{"formula": "NpO2(SO4)", "sg": "P2_1/c", "xc": "r2SCAN+U", "electric field gradient V_zz at S [×10²¹ V/m²]": -0.68, "quadrupole asymmetry parameter for sulfur": 0.63, "magnitude of the S quadrupole coupling constant [MHz]": 1.14, "highest S NQR frequency [MHz]": 0.609}